Computed values

Be1 O1 [No. 223], at 10 GPa; Tersoff (force field) (remark: without LO-TO splitting); top optical phonon: 1261 cm⁻¹ [experiment: Be1 O1 (bromellite, P63mc) at ambient pressure: highest zone-centre phonon = 1097 cm⁻¹ (Raman)]
Cs1 Rb1 Se1 [No. 131]; PET-OMat-S (machine-learned potential) (remark: without LO-TO splitting); top optical phonon: 100 cm⁻¹
Be4Se3O [P-43m], -1% uniaxial strain along [110]; N12 (remark: without LO-TO splitting); top optical phonon: 675 cm⁻¹
Ge1 Sc2 Te4 [No. 166], +0.5% biaxial strain in the (0001) plane; DFT (LDA) (remark: without LO-TO splitting); top optical phonon: 250 cm⁻¹